Computed values

Q: What does SOGGA11 give for BaSrAl4Ge4 (space group Cmmm)?
A: The ΔHf is -0.56 eV atom⁻¹.